Calculated properties

Q: What does r²SCAN give for AgI$_5$Li$_4$ [R-3m]?
A: The direction-averaged hole mass m$_h$ (harmonic mean) is 1.015 m_0.

Task: estimate the DFT-LDA result for CCr$_3$N$_3$Ta [P3m1].
Answer: computed energy gap 0.00 eV

Task: estimate the MS2 result for SrTiSi2 [Pmc21].
Answer: density of states N(E) averaged over approximately E$_F$ ± 0.2 eV 0.756 states/eV per atom

Q: What does GW (G0W0@PBE) give for α-BH$_4$K [F-43m] (under uniaxial strain of -2% in the [110] direction)?
A: The computed minimum direct energy gap is 9.584 eV.

Task: estimate the GGA-PBEsol result for an ultrathin sheet of ordered Sn$_{0.5}$Ge$_{0.5}$S (constrained to the SnGeSe$_2$ lattice).
Answer: computed minimum direct energy gap 1.607 eV

Task: estimate the SevenNet-l3i5 (machine-learned potential) result for CuZr [R-3m] (remark: doubtful: it relaxed to a cell whose proportions differ from the given one's by over 8%).
Answer: formation energy 0.19 eV per atom

Q: What does GLLB-SC give for ordered Sn$_{0.1}$Si$_{0.4}$Ge$_{0.5}$ [I-4] (remark: doubtful)?
A: The conduction-band effective mass is 0.27 m_0.

Q: What does GGA-PBEsol give for Ge$_2$O$_8$SiZr [Cmmm] (-0.8% biaxial strain parallel to (001))?
A: The a is 6.168 Å, the b is 6.370 Å, the unit-cell parameter c is 5.943 Å, the theoretical density is 5.583 g/cm^3, the average distance from each atom to its closest neighbor is 1.859 Å and the d$_{min}$(Ge–first shell) is 1.885 Å.